Calculated properties

[PBEsol] TiRhPdCu (space group Pmmm): DOS near EF (about ±0.4 eV) = 0.397 states/eV per atom